Q: What does HSE06 give for Bi2SbS4I in C2/m?
A: The calculated band gap is 0.77 eV.

Task: estimate the r2SCAN+rVV10 result for SnHfTl$_2$S$_5$ in Cmc2$_1$, no. 36.
Answer: mean Bader charge (Tl) 0.63 e, mean Bader charge (Hf) 2.18 e, mean Bader charge (Sn) 1.55 e and mean Bader charge (S) -1.00 e

Task: estimate the r²SCAN result for ScMg8 in I4/mmm.
Answer: width of hyperbolic range 0.00 eV and mean interband ε2 from 800 to 2500 nm 67

Q: What does r²SCAN give for Al$_{16}$Ir$_7$Mg$_6$ in Fm$\bar{3}$m, no. 225?
A: The bulk modulus is 140 GPa.

Task: estimate the r²SCAN result for TbBa$_4$SbO$_8$ in Cmmm, no. 65 (remark: 4f levels left out).
Answer: calculated band gap 3.56 eV

Task: estimate the r2SCAN+rVV10 result for K3GaSe3 in P21/c.
Answer: gap slope with pressure 161 meV/GPa, calculated gap slope with log volume -3.01 eV and hydrostatic bulk modulus 18.7 GPa

Task: estimate the r2SCAN+rVV10 result for ZrCu$_2$Rb$_2$Se$_4$ in C2/m, no. 12.
Answer: field gradient Vzz (Rb) -4.23 ×10²¹ V/m², field gradient's asymmetry (Rb) 0.04, quadrupole coupling size (Rb) 13.6 MHz, highest NQR line (Rb) 6.82 MHz, field gradient Vzz (Cu) 1.42 ×10²¹ V/m² and field gradient's asymmetry (Cu) 0.81

Q: What does r2SCAN+rVV10 give for Sr$_6$P$_3$F in Cmc2$_1$, no. 36?
A: The volume is 31.2 Å³ per atom.

Q: What does r²SCAN give for MoMnB2 in Amm2, No. 38?
A: The interband ε2 (0.5 eV) is 63, the interband ε2 (0.75 eV) is 55, the interband ε2 (1 eV) is 46, the interband ε2 (1.25 eV) is 36, the interband ε2 (1.5 eV) is 29 and the interband ε2 (2 eV) is 30.

Task: estimate the r²SCAN result for BeNaN in Cmce, no. 64.
Answer: mean Bader basin volume (Na) 8.6 Å³, mean Bader basin volume (Be) 1.8 Å³ and mean Bader basin volume (N) 22.0 Å³

Task: estimate the r2SCAN+U shifted to the HSE06 gap result for Ce$_2$CsBr$_7$ in Pnma, no. 62.
Answer: refractive index at 589 nm (along a) 1.74, refractive index at 589 nm (along b) 1.77 and refractive index at 589 nm (along c) 1.77

Q: What does r²SCAN give for CuLaCaGe in F$\bar{4}$3m, no. 216?
A: The electrons per atom (filled shells, Ge 4s) is 1.5, the band centre from the Fermi level (filled shells, Ge 4s) is -8.27 eV, the electrons per atom (filled shells, Ge 4p) is 3.4 and the band centre from the Fermi level (filled shells, Ge 4p) is -1.99 eV.